Relaxed structures from a DFT study of Li on Ga's site at the perfect basal screw dislocation in GaN (P63mc)

They can include metastable forms and reference structures, such as a clean host or a free molecule. Learned potentials proposed many of the starting structures, and made any amorphous part.

The defect in the dipole's cell (Ga287LiN288, charge -2), relaxed in r2SCAN:
576
Lattice="16.6421 -15.5336 1.5917 16.5744 15.5336 -1.592 0 0 12.7345" pbc="T T T"
N 23.268 7.44 -0.696
Ga 10.364 8.079 -0.617
N 12.206 7.445 -0.47
Ga 21.433 8.084 -0.525
N 21.435 10.043 -0.498
Ga 12.209 10.668 -0.476
N 21.428 4.879 -0.424
Ga 12.218 5.498 -0.417
N 17.733 7.46 -0.412
Ga 15.894 8.092 -0.399
N 15.896 10.042 -0.396
Ga 17.735 10.68 -0.396
Ga 21.412 2.917 -0.287
N 15.899 4.867 -0.318
Ga 17.739 5.506 -0.334
N 17.734 12.631 -0.318
Ga 15.892 13.267 -0.288
N 12.202 2.26 -0.187
N 17.723 2.282 -0.152
Ga 15.896 2.916 -0.155
N 15.925 -0.314 0.132
Ga 17.763 0.334 0.1
N 21.45 -0.32 0.173
Ga 12.242 0.315 0.177
Ga 23.259 0.343 0.181
N 3.862 2.272 0.211
Ga 29.738 2.91 0.204
N 17.771 -2.899 0.316
Ga 15.937 -2.264 0.292
N 12.246 -2.92 0.385
Ga 21.478 -2.266 0.404
N 10.43 -0.327 0.375
N 26.019 2.24 0.383
Ga 10.414 -2.273 0.529
N 10.406 -5.502 0.65
Ga 7.609 2.902 0.565
N 7.611 4.849 0.615
Ga 26.048 5.476 0.624
Ga 23.314 -4.845 0.665
N 23.304 -2.908 0.657
Ga 6.701 -4.855 0.932
Ga 24.201 8.076 0.872
N 27.017 -5.513 0.959
N 6.69 -2.896 0.962
Ga 24.22 2.878 1.001
N 24.22 4.844 0.963
Ga 9.442 5.488 0.968
N 9.43 7.436 0.96
Ga 27.027 -2.276 1.09
N 20.497 7.462 1.082
Ga 13.13 8.087 1.13
N 13.136 10.033 1.123
Ga 20.503 10.675 1.11
N 28.867 -2.924 1.222
Ga 4.854 -2.275 1.174
N 9.391 2.244 1.243
N 13.142 4.858 1.199
Ga 20.504 5.507 1.169
N 14.971 7.453 1.193
Ga 18.66 8.092 1.172
N 18.662 10.046 1.187
Ga 14.97 10.677 1.199
N 27.075 -0.339 1.287
Ga 6.645 0.347 1.318
N 18.661 4.876 1.263
Ga 14.979 5.503 1.26
N 14.976 12.625 1.289
Ga 18.656 13.266 1.281
N 4.839 -0.323 1.393
Ga 28.86 0.317 1.445
N 20.472 2.279 1.358
Ga 13.135 2.911 1.395
Ga 18.654 2.921 1.416
N 32.538 -0.316 1.47
Ga 1.147 0.328 1.488
N 14.965 2.272 1.452
N 15.006 -13.26 1.732
N 18.691 -0.31 1.717
Ga 15.002 0.323 1.704
Ga 20.529 0.341 1.718
Ga 18.68 -12.612 1.757
N 13.174 -0.324 1.784
N 28.823 2.266 1.793
Ga 4.794 2.925 1.843
N 18.7 -10.662 1.914
Ga 15.014 -10.031 1.923
N 15.009 -2.908 1.9
Ga 13.174 -2.273 1.95
Ga 18.702 -2.258 1.897
N 13.183 -10.672 1.989
Ga 20.536 -10.019 2.001
N 15.012 -8.079 1.992
Ga 18.699 -7.434 2.008
N 18.701 -5.487 1.996
Ga 15.014 -4.857 1.99
N 20.534 -2.898 2.003
Ga 9.445 0.315 1.958
N 6.589 2.238 2.027
Ga 26.983 2.899 1.962
N 20.536 -8.074 2.097
Ga 13.169 -7.45 2.059
N 13.175 -5.499 2.072
Ga 20.545 -4.845 2.069
N 24.32 -0.316 2.081
N 9.466 -8.095 2.231
N 9.463 -2.909 2.162
N 26.999 4.854 2.18
Ga 6.663 5.491 2.197
Ga 24.235 -7.447 2.31
N 24.244 -5.501 2.282
Ga 9.473 -4.863 2.253
Ga 24.254 -2.241 2.255
N 7.635 -5.496 2.502
Ga 26.08 -4.857 2.534
Ga 7.641 -2.261 2.543
N 23.268 7.443 2.485
N 26.078 -2.918 2.639
N 10.385 4.847 2.6
Ga 23.274 5.479 2.562
Ga 10.361 8.086 2.567
N 23.203 2.248 2.725
N 12.203 7.448 2.714
Ga 21.432 8.086 2.658
N 21.435 10.044 2.685
Ga 12.203 10.673 2.709
N 3.921 -2.903 2.766
Ga 29.774 -2.269 2.842
N 7.688 -0.316 2.756
Ga 10.376 2.905 2.833
N 21.427 4.88 2.76
Ga 12.216 5.5 2.767
Ga 17.739 5.507 2.849
N 17.733 7.46 2.77
Ga 15.894 8.092 2.785
N 15.897 10.042 2.788
Ga 17.735 10.68 2.788
Ga 26.046 0.307 2.872
Ga 21.411 2.92 2.913
N 15.899 4.867 2.865
N 17.734 12.631 2.865
Ga 15.892 13.268 2.897
N 29.792 -0.322 3.023
Ga 3.901 0.337 3.034
N 12.2 2.26 2.996
N 17.72 2.278 3.03
Ga 15.893 2.915 3.028
N 2.079 -0.316 3.053
Ga 31.608 0.323 3.084
N 17.76 -13.259 3.327
Ga 15.925 -12.618 3.338
N 15.928 -0.315 3.311
Ga 17.765 0.331 3.282
N 21.442 -0.314 3.371
Ga 12.24 0.315 3.359
N 3.861 2.273 3.395
Ga 29.742 2.91 3.392
N 15.941 -10.667 3.501
Ga 17.775 -10.023 3.511
N 17.769 -2.9 3.498
Ga 15.935 -2.265 3.475
Ga 23.258 0.349 3.487
N 26.007 2.254 3.55
N 21.464 -10.66 3.594
Ga 12.251 -10.038 3.604
N 17.775 -8.075 3.593
Ga 15.935 -7.44 3.584
N 15.937 -5.491 3.584
Ga 17.779 -4.848 3.579
N 12.246 -2.92 3.568
Ga 21.468 -2.261 3.597
N 10.428 -0.327 3.558
N 12.243 -8.083 3.659
Ga 21.467 -7.436 3.704
N 21.47 -5.49 3.68
Ga 12.246 -4.868 3.669
Ga 10.414 -2.272 3.712
Ga 7.609 2.902 3.749
Ga 10.399 -7.457 3.807
N 10.406 -5.5 3.832
Ga 23.311 -4.838 3.85
N 23.297 -2.895 3.831
N 7.611 4.849 3.798
Ga 26.051 5.484 3.809
N 23.302 -8.094 3.879
N 27.01 -5.503 4.142
Ga 6.701 -4.853 4.115
N 6.69 -2.895 4.145
N 24.22 4.861 4.143
N 9.428 7.439 4.143
Ga 24.202 8.083 4.055
Ga 24.208 2.899 4.205
Ga 9.441 5.491 4.152
Ga 27.011 -2.259 4.277
N 20.496 7.465 4.263
Ga 13.128 8.09 4.313
N 13.133 10.036 4.305
Ga 20.503 10.677 4.293
N 28.852 -2.917 4.406
Ga 4.854 -2.274 4.357
N 9.391 2.244 4.427
N 13.141 4.859 4.381
N 18.657 4.876 4.446
Ga 14.977 5.504 4.443
Ga 20.5 5.509 4.354
N 14.969 7.454 4.376
Ga 18.658 8.094 4.355
N 18.662 10.047 4.37
Ga 14.968 10.679 4.382
N 27.029 -0.323 4.46
Ga 6.645 0.347 4.501
N 20.463 2.28 4.541
N 14.972 12.627 4.472
Ga 18.657 13.267 4.464
N 4.839 -0.322 4.576
Ga 28.833 0.317 4.631
N 14.962 2.272 4.634
Ga 13.133 2.912 4.578
Ga 18.648 2.921 4.602
N 32.542 -0.317 4.655
Ga 1.149 0.329 4.673
N 15.008 -13.261 4.918
Ga 18.679 -12.612 4.94
N 18.681 -0.311 4.899
Ga 14.999 0.322 4.884
Ga 20.519 0.341 4.924
N 13.172 -0.324 4.965
N 28.816 2.267 4.973
Ga 4.794 2.925 5.027
N 18.699 -10.663 5.098
Ga 15.016 -10.031 5.107
N 15.008 -2.909 5.083
Ga 13.173 -2.273 5.133
Ga 18.696 -2.259 5.084
Ga 9.446 0.315 5.142
Ga 26.975 2.896 5.146
N 13.185 -10.672 5.173
Ga 20.535 -10.02 5.185
N 15.013 -8.079 5.176
Ga 13.17 -7.449 5.243
Ga 18.698 -7.435 5.193
N 18.699 -5.488 5.18
Ga 15.013 -4.857 5.174
N 20.526 -2.899 5.186
N 24.266 -0.296 5.222
N 6.589 2.238 5.211
N 20.535 -8.076 5.28
N 13.174 -5.498 5.255
Ga 20.543 -4.845 5.257
N 9.464 -2.907 5.345
N 9.467 -8.088 5.414
Ga 9.474 -4.86 5.436
Ga 24.234 -2.229 5.445
N 27 4.855 5.36
Ga 6.663 5.491 5.38
Ga 24.234 -7.442 5.494
N 24.24 -5.495 5.465
N 7.636 -5.49 5.684
Ga 26.073 -4.843 5.719
Ga 7.641 -2.261 5.727
Ga 23.269 5.5 5.741
N 23.264 7.46 5.664
N 26.063 -2.903 5.823
N 10.385 4.847 5.783
Ga 10.359 8.091 5.75
Ga 21.428 8.093 5.84
N 3.921 -2.901 5.949
N 7.688 -0.316 5.94
N 23.203 2.26 5.887
N 21.424 4.887 5.942
N 12.201 7.449 5.897
N 21.434 10.049 5.868
Ga 12.2 10.677 5.892
Ga 29.768 -2.265 6.026
Ga 10.376 2.905 6.017
N 15.896 4.868 6.047
Ga 12.216 5.501 5.95
Ga 17.736 5.508 6.032
N 17.731 7.462 5.953
Ga 15.893 8.093 5.968
N 15.897 10.043 5.97
Ga 17.735 10.681 5.971
N 17.734 12.632 6.047
Ga 26.008 0.306 6.091
Ga 21.409 2.921 6.096
Ga 15.892 13.269 6.078
N 2.081 -0.316 6.237
N 29.789 -0.319 6.198
Ga 3.903 0.338 6.218
N 12.201 2.26 6.18
N 17.711 2.279 6.21
Ga 15.889 2.916 6.211
Ga 31.604 0.324 6.264
N 17.761 -13.259 6.511
Ga 15.926 -12.618 6.524
N 15.915 -0.316 6.49
Ga 12.241 0.315 6.543
Ga 17.752 0.331 6.464
N 21.437 -0.309 6.551
N 3.862 2.273 6.579
Ga 29.737 2.91 6.576
N 15.941 -10.667 6.686
Ga 17.775 -10.024 6.696
N 17.765 -2.903 6.681
Ga 15.934 -2.265 6.659
N 10.429 -0.327 6.742
Ga 23.263 0.36 6.729
N 25.995 2.263 6.725
N 21.464 -10.66 6.778
Ga 12.251 -10.038 6.787
N 12.244 -8.082 6.842
N 17.774 -8.076 6.777
Ga 15.934 -7.441 6.768
N 15.936 -5.492 6.767
Ga 17.778 -4.848 6.764
N 12.247 -2.918 6.752
Ga 21.459 -2.253 6.785
Ga 21.467 -7.438 6.888
N 21.469 -5.496 6.862
Ga 12.247 -4.867 6.853
Ga 10.415 -2.272 6.896
Ga 7.609 2.901 6.932
Ga 10.401 -7.451 6.991
N 10.407 -5.496 7.015
Ga 23.306 -4.83 7.035
N 23.283 -2.894 7.012
N 7.611 4.848 6.981
Ga 26.054 5.494 6.989
N 23.302 -8.094 7.063
Ga 24.201 8.075 7.244
N 27.007 -5.498 7.323
Ga 6.701 -4.854 7.301
N 6.691 -2.895 7.329
N 24.228 4.906 7.306
Ga 9.441 5.491 7.334
N 9.427 7.438 7.325
Ga 24.191 2.946 7.369
N 20.494 7.471 7.444
Ga 4.854 -2.275 7.542
Ga 27.002 -2.243 7.467
Ga 20.495 5.515 7.536
Ga 13.13 8.09 7.496
Ga 18.657 8.095 7.539
N 13.136 10.035 7.486
Ga 20.503 10.676 7.478
N 28.848 -2.916 7.589
N 27.05 -0.313 7.642
N 9.391 2.244 7.611
N 13.142 4.858 7.564
N 18.652 4.878 7.627
Ga 14.978 5.503 7.628
N 14.97 7.454 7.559
N 18.66 10.048 7.553
Ga 14.97 10.678 7.564
Ga 18.657 13.266 7.648
Ga 6.645 0.347 7.686
N 20.449 2.276 7.712
N 14.976 12.626 7.653
N 4.84 -0.322 7.76
N 32.543 -0.316 7.834
Ga 28.838 0.32 7.814
N 14.963 2.272 7.82
Ga 13.134 2.911 7.762
Ga 18.646 2.919 7.781
Ga 1.149 0.329 7.854
N 15.005 -13.26 8.1
Ga 18.68 -12.611 8.124
N 18.653 -0.313 8.067
Ga 15.002 0.322 8.07
Ga 20.511 0.327 8.118
N 13.173 -0.323 8.15
N 28.814 2.271 8.158
Ga 4.795 2.925 8.211
N 18.7 -10.662 8.282
Ga 15.014 -10.031 8.291
N 15.009 -2.908 8.268
Ga 13.174 -2.273 8.318
Ga 18.702 -2.255 8.265
N 24.332 -0.3 8.292
Ga 9.447 0.315 8.326
Ga 26.965 2.886 8.325
N 13.183 -10.671 8.357
Ga 20.536 -10.019 8.369
N 15.012 -8.079 8.36
Ga 13.169 -7.45 8.428
Ga 18.698 -7.436 8.377
N 13.174 -5.499 8.44
N 18.697 -5.492 8.364
Ga 15.013 -4.857 8.358
Ga 20.542 -4.846 8.437
N 20.523 -2.916 8.363
N 6.59 2.238 8.395
N 20.536 -8.075 8.465
N 9.464 -2.909 8.53
N 26.992 4.847 8.545
N 9.472 -8.079 8.596
N 24.239 -5.494 8.646
Ga 9.473 -4.863 8.622
Ga 24.22 -2.172 8.623
Ga 6.663 5.491 8.563
Ga 24.233 -7.439 8.677
N 7.635 -5.494 8.87
Ga 26.07 -4.835 8.901
Ga 7.641 -2.262 8.911
Ga 23.269 5.464 8.932
N 23.266 7.443 8.854
Ga 10.363 8.084 8.929
N 26.061 -2.9 9.011
N 23.213 2.368 8.958
N 10.385 4.847 8.966
Ga 21.432 8.082 9.026
N 3.921 -2.902 9.133
N 7.688 -0.316 9.124
N 21.409 4.902 9.123
Ga 12.217 5.499 9.134
N 12.205 7.446 9.08
N 17.733 7.461 9.138
N 21.434 10.043 9.052
Ga 12.205 10.674 9.072
Ga 29.774 -2.265 9.203
Ga 10.377 2.905 9.2
Ga 21.432 2.922 9.24
N 15.898 4.867 9.232
Ga 17.739 5.507 9.216
Ga 15.894 8.092 9.151
N 15.897 10.042 9.154
Ga 17.735 10.68 9.155
N 17.734 12.632 9.232
Ga 25.94 0.309 9.252
Ga 15.893 13.268 9.261
N 2.08 -0.316 9.42
N 29.801 -0.32 9.377
Ga 3.902 0.337 9.402
Ga 31.611 0.325 9.445
N 12.201 2.26 9.364
N 17.718 2.278 9.399
Ga 15.895 2.914 9.397
Ga 17.763 0.326 9.65
N 17.76 -13.258 9.694
Ga 15.924 -12.617 9.706
N 15.922 -0.315 9.68
N 21.361 -0.339 9.696
Ga 12.242 0.315 9.728
Li 23.18 0.392 9.704
Ga 15.937 -2.264 9.844
N 3.862 2.272 9.762
Ga 29.736 2.911 9.758
N 15.941 -10.667 9.87
Ga 17.775 -10.024 9.88
Ga 17.779 -4.846 9.946
N 12.247 -2.919 9.937
N 17.77 -2.9 9.869
N 10.43 -0.327 9.926
N 26.002 2.245 9.919
N 21.464 -10.661 9.962
Ga 12.245 -10.042 9.973
N 12.243 -8.085 10.027
N 17.774 -8.077 9.962
Ga 15.935 -7.44 9.952
N 15.937 -5.491 9.952
N 21.473 -5.491 10.046
Ga 12.246 -4.868 10.037
Ga 21.466 -2.214 9.952
Ga 21.469 -7.434 10.071
Ga 10.415 -2.273 10.08
Ga 7.609 2.901 10.116
N 23.302 -8.096 10.245
Ga 10.399 -7.456 10.178
N 10.407 -5.498 10.202
Ga 23.31 -4.816 10.213
N 23.3 -2.878 10.206
N 7.612 4.848 10.165
Ga 26.039 5.47 10.177
Ga 24.2 8.072 10.424
N 27.014 -5.508 10.498
Ga 6.7 -4.856 10.484
N 6.69 -2.897 10.513
Ga 24.179 2.839 10.491
N 24.218 4.842 10.514
Ga 9.442 5.49 10.517
N 9.43 7.438 10.509
Ga 27.018 -2.256 10.635
N 20.495 7.467 10.635
Ga 4.854 -2.276 10.725
N 13.143 4.857 10.749
Ga 20.5 5.508 10.719
N 14.971 7.453 10.743
Ga 13.131 8.087 10.679
Ga 18.659 8.093 10.723
N 13.136 10.032 10.67
N 18.66 10.047 10.737
Ga 14.97 10.678 10.748
Ga 20.503 10.674 10.661
N 28.862 -2.919 10.769
N 27.058 -0.323 10.793
N 9.391 2.243 10.794
N 18.656 4.877 10.814
Ga 14.98 5.503 10.811
N 14.977 12.626 10.838
Ga 18.657 13.266 10.832
N 4.839 -0.323 10.944
Ga 6.645 0.347 10.869
N 20.477 2.29 10.895
Ga 13.136 2.91 10.946
N 32.543 -0.316 11.02
Ga 1.149 0.328 11.039
Ga 28.844 0.32 10.978
N 14.965 2.272 11.005
Ga 18.66 2.919 10.962
Ga 20.534 0.336 11.225
N 15.005 -13.259 11.284
Ga 18.68 -12.612 11.308
N 13.175 -0.324 11.335
N 18.672 -0.305 11.277
Ga 15.004 0.322 11.255
N 28.813 2.268 11.341
Ga 18.708 -2.25 11.448
Ga 4.794 2.925 11.394
N 13.182 -10.671 11.541
N 18.7 -10.662 11.465
Ga 15.013 -10.031 11.474
N 15.012 -8.079 11.544
N 18.701 -5.489 11.547
Ga 15.014 -4.857 11.542
N 15.01 -2.908 11.452
Ga 13.175 -2.273 11.501
Ga 9.446 0.315 11.509
Ga 26.961 2.885 11.509
Ga 20.536 -10.019 11.551
N 20.536 -8.075 11.648
Ga 13.169 -7.452 11.611
Ga 18.699 -7.434 11.559
N 13.175 -5.5 11.624
Ga 20.546 -4.841 11.618
N 20.533 -2.904 11.556
N 6.589 2.238 11.578
N 9.463 -2.909 11.714
N 24.449 -0.374 11.706
N 26.994 4.845 11.73
Ga 6.663 5.491 11.746
N 9.466 -8.096 11.781
N 24.245 -5.497 11.827
Ga 9.472 -4.863 11.806
Ga 24.28 -2.25 11.82
Ga 24.235 -7.442 11.857
N 7.635 -5.497 12.054
Ga 26.088 -4.864 12.083
Ga 7.641 -2.262 12.094
Ga 23.278 5.47 12.109
N 26.106 -2.94 12.192
N 10.385 4.846 12.15
N 3.921 -2.904 12.317
N 7.688 -0.316 12.308
N 23.205 2.242 12.255
Ga 29.775 -2.268 12.387
Ga 26.084 0.273 12.446
Ga 10.377 2.905 12.383
N 2.08 -0.317 12.605
N 29.791 -0.32 12.56
Ga 3.902 0.337 12.585
Ga 31.607 0.324 12.629
N 17.76 -13.259 12.878
Ga 15.925 -12.617 12.889
N 15.941 -10.667 13.053
N 21.464 -10.66 13.145
Ga 17.775 -10.023 13.063
N 17.775 -8.075 13.145
Ga 15.935 -7.44 13.135
N 15.938 -5.491 13.135
Ga 17.78 -4.846 13.128
Ga 12.245 -10.042 13.155
N 12.242 -8.086 13.21
N 21.471 -5.493 13.23
Ga 12.246 -4.869 13.22
Ga 21.467 -7.437 13.254
N 23.303 -8.094 13.428
Ga 10.397 -7.46 13.358
